DFT results

ωB97M-V//ωB97X-D3(BJ) run on gaseous MoH(CO)5, name: pentacarbonylhydridomolybdenum finished: anion relaxation energy (E_relaxed − E_neutral geometry) = -0.43 eV
ωB97M-V//ωB97X-D3(BJ) run on gaseous ZrCl2Br, name: bromodichlorozirconium (remark: a ground state's spin is unsure; spin-contaminated) finished: anion relaxation energy (E_relaxed − E_neutral geometry) = -0.10 eV
ωB97M-V//ωB97X-D3(BJ) run on gaseous MoO2Cl, name: chlorodioxomolybdenum (remark: a ground state's spin is unsure) finished: anion relaxation energy (E_relaxed − E_neutral geometry) = -0.31 eV
ωB97M-V//ωB97X-D3(BJ) run on gaseous LaH, name: lanthanum monohydride (remark: spin-contaminated) finished: anion relaxation energy (E_relaxed − E_neutral geometry) = -0.02 eV
ωB97M-V//ωB97X-D3(BJ) run on gaseous Sc(OH), name: hydroxoscandium (remark: spin-contaminated) finished: anion relaxation energy (E_relaxed − E_neutral geometry) = -0.12 eV
ωB97M-V//ωB97X-D3(BJ) run on gaseous FeCpMe(CO), name: carbonyl(cyclopentadienyl)(methyl)iron finished: anion relaxation energy (E_relaxed − E_neutral geometry) = -0.17 eV
ωB97M-V//ωB97X-D3(BJ) run on gaseous Rh(C2H4), name: (ethylene)rhodium (remark: spin-contaminated) finished: anion relaxation energy (E_relaxed − E_neutral geometry) = -0.01 eV
ωB97M-V//ωB97X-D3(BJ) run on gaseous Ru(N2), name: (dinitrogen)ruthenium (remark: spin-contaminated) finished: anion relaxation energy (E_relaxed − E_neutral geometry) = -0.02 eV
ωB97M-V//ωB97X-D3(BJ) run on gaseous PdI, name: palladium monoiodide finished: anion relaxation energy (E_relaxed − E_neutral geometry) = -0.01 eV
ωB97M-V//ωB97X-D3(BJ) run on gaseous MoCl5(SMe2), name: pentachloro(dimethyl sulfide)molybdenum finished: anion relaxation energy (E_relaxed − E_neutral geometry) = -0.30 eV
ωB97M-V//ωB97X-D3(BJ) run on gaseous GeOBr, name: bromooxogermanium finished: anion relaxation energy (E_relaxed − E_neutral geometry) = -0.45 eV
ωB97M-V//ωB97X-D3(BJ) run on gaseous Ir(thd), name: (2,2,6,6-tetramethyl-3,5-heptanedionato)iridium (remark: a ground state's spin is unsure) finished: anion relaxation energy (E_relaxed − E_neutral geometry) = -0.24 eV